DFT results

According to HSE06 on r2SCAN geometries, an O atom (bonded to 3 In and 1 Ga; 2.65 Å from the defect) at an O vacancy holding one H (charge -1; as H on metal; the missing O was bonded to 3 In and 1 Zn; nearest metals Ga at 1.7 Å, In at 1.7 Å, In at 2.5 Å, In at 2.9 Å and Zn at 3.2 Å) in non-crystalline In–Ga–Zn oxide with [In]:[Ga]:[Zn] = 4:1:1 (remark: such values missed their lab check; a learned potential made the glass; metals trap two of the electrons, and in HSE06 such forms are almost never as stable as charge +1) has a quadrupole coupling C_Q of ¹⁷O of 2.55 MHz.